r2SCAN predicts that an Au substitutional on Si (Au_Si) in low quartz (silica) (in its lowest form at each charge) (remark: the supercell may bias an open shell's anisotropy; not checked against measurements) has a lowest principal value of the elastic dipole (positive if it expands the crystal) (charge +1, Fermi level at the valence band top) of -0.4 eV, a middle principal value of the elastic dipole (positive if it expands the crystal) (charge +1, Fermi level at the valence band top) of 3.5 eV and a highest principal value of the elastic dipole (positive if it expands the crystal) (charge +1, Fermi level at the valence band top) of 12.5 eV.
HISS predicts that a near-interface V_Si at SiO2/relaxed Si0.5Ge0.5(001) (3.3 Å into the Si0.5Ge0.5 from interface 2, at a site bonded to 2 Ge + 2 Si) (remark: one site in one model; one charge is only metastable; a nearby site is lower; a lower state of another sort isn't counted; includes a wider rearrangement of the stack; the same calculation in HSE06 missed its lab check) has a transition level above valence band of Si0.5Ge0.5 (+1/0) of -0.05 eV.
HSE06 predicts that a vacancy of Ge in α-quartz GeO2 in P3121 (net spin 1 μB at charge -3 and 0 μB at charge -4) (remark: one charge is never the lowest (negative U); an unsure charge correction) has a transition level above valence band (-3/-4) of 4.22 eV and a transition level below conduction band (-3/-4) of 1.36 eV.
HSE06//r2SCAN+rVV10 predicts that an individual molybdenum adatom on the surface of monolayer 1T-HfSe2 (remark: the same calculation in r2SCAN+rVV10 missed its lab check on barriers; assumes that the spin changes freely along the path) has a hopping diffusion barrier in the easiest direction of 1.174 eV.
r2SCAN+rVV10 predicts that the reaction As-Se + HF → As-F + H-Se of one molecule with one As-Se bond in glassy As2Se3 (at one 2.41 Å bond picked as typical, with the attacked As bonded to 3 Se, and the leaving Se to 2 As at an angle of 94° to the bond, at the transition state) (remark: a learned potential made the glass; the highest of 2 saddles) has a Bader charge of the attacked As of 0.91 e, a Bader charge of the leaving Se of -0.09 e, a Bader charge of the molecule's F of -0.72 e and a Bader charge of the transferred H of -0.02 e.
DLPNO-CCSD(T)/CBS//B3LYP-D4 plus ωB97M-V/SMD solvation gives the reaction H2O2 + Cd(OH)(SeH)(H2O)2 → H2O + Cd(OH)(OSeH)(H2O)2 in aqueous solution (undissociated molecules at 1 mol/L in pure water, no explicit solvent) (remark: checked against only a few measurements) a Gibbs energy of reaction at 25 °C of -132.8 kJ/mol.
HSE06 on r2SCAN geometries predicts that an Tl atom inserted into amorphous Al2O3 (charge 0, mean over cells' lowest sites) (remark: not checked against measurements; a learned potential made the glass; charge or spin leaves the guest in some cells; an electronic state is unsure) has a solution energy (against a free Tl atom) of 1.08 eV.
r2SCAN+rVV10//rev-vdW-DF2 predicts that the reaction RhF6* + Al* → RhF5* + AlF* on Rh(111) precovered with 11.9 Al per nm² (1.01 nm² cell) (remark: the same calculation in rev-vdW-DF2 missed its lab check on clean surfaces' barriers; the search may have missed a lower arrangement of the layer; the saddle is mainly another motion than the bond's breaking; the slab's lower magnetic state isn't used; further bonds break past the saddle) has an energy of the transition state less that on the clean surface, both relative to the gas of -4.02 eV.
rev-vdW-DF2 gives the band of the antisymmetric N-H stretch of weakly hydrogen-bonded NH2 bonded to Si (4 modes per cell) at the reacting site before the step Ru(chd)(CO)3 → Ru(chd)(CO)2* + CO (chd = 1,3-cyclohexadiene) on (0001) surface of β-Si3N4 bearing 6.0 NH2 and 6.0 NH per square nanometer (1.5 nm² cell) (remark: such values missed their lab check in r2SCAN+rVV10) a harmonic wavenumber (intensity-weighted mean) of 3491 cm-1.
ωB97M-V/SMD//B3LYP-D4 with no outer waters gives the aqueous [Sc(C3H2O4)2(H2O)2]⁻ ion (octahedral, singlet, ligand bound by 4 carboxyl O; ligand, in any protonation state: malonate) a HOMO energy of -9.950 eV, a LUMO energy (may be a diffuse state) of 0.618 eV, a continuum solvation energy of -392.1 kJ/mol and a dipole moment (about the center of mass) of 14.75 D.
RPBE at r2SCAN's lattice predicts that Cl on Se's site next to In on Zn's site in zinc-blende ZnSe in F-43m (charge 0, Cs symmetry) (remark: the structure may be metastable in r2SCAN) has a mean distance from Cl to 2 Zn neighbours (for the defect's Cl, 64-site cell, one k-point) of 2.386 Å.
CCSD(T) with a fixed core hole on r2SCAN+rVV10 geometries gives a C atom (bonded to 3 H and S) of gaseous methanethiol (MeSH) (isolated molecule) a core-level C 1s binding-energy shift (relative to C bonded to 4 H in gaseous CH4) of 0.66 eV.
PBEsol gives the band of the Ge-N stretch of NH2 bonded to Ge (mixed with the wag of NH2 bonded to Ge; one mode per cell) at the reacting site after the step NH3(g) → NH2* + H* (at the two atoms of one dimer (bare Ge and bare Ge)) on Si(001)-2×1 with adsorbed H on all spectator sites (2.4 nm² cell) (remark: not checked against measurements; the product may have lower forms) an infrared intensity (per cell, field normal to the surface) of 0.1 km/mol.
DD-RSH-CAM predicts that an Ag substitutional on Ga (Ag_Ga) in GaAl3P4 (gallium aluminum phosphide) in P-43m (an ordered alloy) has an emission width at 300 K (electron capture at charge -1) of 0.24 eV.
HSE06-D3(BJ)//r2SCAN+rVV10 gives the reaction Y* + 3 Hdmae(g) → Y vacancy holding 3 H + Y(dmae)3(g) (dmae = 2-dimethylaminoethoxide) at a top Y atom (originally bonded to 5 O) on bare bixbyite-type Y2O3(111) (1.94 nm² cell) (remark: r2SCAN+rVV10 missed its lab check on which materials etch) an overall reaction energy per atom removed of -0.12 eV.
G0W0@ωB97X-D3(BJ)//ωB97X-D3(BJ) gives gaseous HfClBr3 (name: tribromochlorohafnium) (remark: not checked against measurements) a binding energy of occupied level 7 (counted from the highest, with levels of like energy grouped) of 24.0 eV and a binding energy of occupied level 8 (counted from the highest, with levels of like energy grouped) of 25.0 eV.
r2SCAN gives the Σ9 (221) symmetric tilt boundary about [1-10] in fcc Cu, with Bi on a Cu site (one Bi atom per 0.39 nm² of boundary, pulled along its normal at 0 K with the lateral lattice held, 80-site bicrystal 5.1 Å across at its narrowest with boundaries 12 Å apart, strain counted from the clean bicrystal's length) a distance between the Cu-Cu neighbours that the load stretches most (at 0% strain) of 2.57 Å and a radius of the largest void, to the nearest nucleus (at 0% strain) of 2.0 Å.
HSE06 gives Sc on Si's site next to interstitial C in 4H-SiC in P63mc (4H polytype, charge -2, spin 1/2, on the quasi-cubic site of Si, about Cs symmetry, nucleus: C with 4 Si at 1.85 to 1.90 Å, 2.89 Å from the atom with the most spin, mean of 2 alike) a principal ¹³C hyperfine value (smallest in size) of 8.72 MHz, a principal ¹³C hyperfine value (middle in size) of 8.86 MHz, a principal ¹³C hyperfine value (largest in size) of 12.3 MHz and a core-polarization part of the isotropic ¹³C hyperfine coupling of -0.82 MHz.
HSE06 ΔSCF on r2SCAN+rVV10 geometries predicts that a C atom (in C4H13N2OZr; bonded to 3 H and N; one of 4 alike) of the adsorbed product of the step O-Zr(NMe2)3* + H2O → O-Zr(NMe2)2(OH)* + HNMe2 (earlier: Zr(NMe2)4 binds at O-H and loses NMe2 as HNMe2) on HfO2(-111) (monoclinic, hydroxylated, 2.3 terminal OH nm⁻² + 2.3 bridging OH nm⁻²) (coverage 0.76 per nm²) (remark: its lab check passed, but had no case like this; the product may have lower forms) has a core-level C 1s binding energy (from the vacuum level of the adsorbate-free surface, calibrated to one measured line) of 290.33 eV.
PBEsol on HSE06 geometries gives a Cu substitutional on Hf (Cu_Hf) in zircon-type hafnium silicate (charge -2, spin 1/2, about C2v symmetry, nucleus: O with 1 Si at 1.61 Å, 1 Cu at 2.11 Å and 1 Hf at 2.17 Å, 2.11 Å from the atom with the most spin, mean of 2 alike) (remark: the sign means little, as η is near 1) a quadrupole coupling eQVzz/h of ¹⁷O of 3.22 MHz.
HSE06 on r2SCAN geometries predicts that a Zn atom (bonded to 3 O; to 4 O without the defect; 2.20 Å from the defect) at an O vacancy (charge 0; the missing O was bonded to 1 Ga and 2 Zn; nearest metals Zn at 1.3 Å, Ga at 1.6 Å, Zn at 2.2 Å, Zn at 3.4 Å and Ga at 3.4 Å) in amorphous GaZnO_x (Ga/Zn = 1/2) (remark: such values missed their lab check; a learned potential made the glass) has a quadrupole coupling C_Q of ⁶⁷Zn of 46.2 MHz.
harmonic transition-state theory on RPBE//rev-vdW-DF2 predicts that C–N bond scission in CN* to give C* and N* on Mo(321) at a precoverage of 9.0 C/nm² (1.11 nm² cell) (remark: the surface itself rearranges; the search may have missed a lower arrangement of the layer; may include a further rebuilding of the surface) has a log10 of the forward rate constant in s⁻¹ (200 °C) of -2.5, a log10 of the forward rate constant in s⁻¹ (300 °C) of 0.2, a log10 of the forward rate constant in s⁻¹ (400 °C) of 2.1 and a log10 of the backward rate constant in s⁻¹ (300 °C, per site at unit coverages) of -5.5.
HSE06 gives Rh on Ga's site in wurtzite GaN in P63mc (charge -1, spin 3/2, about C3v symmetry, nucleus: Ga with 4 N at 1.90 to 1.96 Å, 3.2 Å from the atom with the most spin, mean of 3 alike) a quadrupole coupling eQVzz/h of ⁶⁹Ga of -11.2 MHz, a field-gradient asymmetry η of 0.15, a net spin on the atom (in its Voronoi cell) of 0.006 electrons and a net d spin on the atom (in its PAW sphere) of 0.004 electrons.
r2SCAN predicts that Ge_db + H (site back-bonded to three Ge) near the interface of a GeO2 film on a Ge(001) substrate (1.4 Å into the Ge from interface 2) (remark: one site in one model; a lower structure may be missing; not checked against measurements) has a binding energy (positive if bound) relative to interstitial H 6.3 Å into the Ge (Fermi level at the VBM of Ge) of 1.80 eV, a binding energy (positive if bound) relative to interstitial H 6.3 Å into the Ge (Fermi level at mid-gap of Ge) of 1.80 eV and a binding energy (positive if bound) relative to interstitial H 6.3 Å into the Ge (Fermi level at the CBM of Ge) of 1.61 eV.